GGA-PBEsol predicts that trigonal SrGe2Te3 [P-3m1, No. 164] has an average volume per atom of 29.2 Å³ per atom.
HSE06 gives tetragonal zinc silver antimonide ZnAgSb [P4/nmm, No. 129] a compression modulus of 65 GPa.
r²SCAN gives cubic barium rhodium vanadium oxide Ba2RhVO6 [Fm-3m, No. 225] an average volume per atom of 12.4 Å³ per atom.
GGA-PBEsol predicts that orthorhombic GaAlBN3 [Imm2, No. 44] has a wavenumber of the lowest-lying optical phonon at the Brillouin zone centre (negative if imaginary) of 203.0 1/cm, an orientationally averaged electronic relative permittivity εr,∞ of 5.193 and a long-wavelength index of refraction (isotropic average) of 2.279.